Simulation summary

La2NiAgZn in #11 was studied in DFT-HSE06 (remark: doubtful: it includes the strain energy of another functional's geometry), where its energy of formation equals -0.33 eV/atom.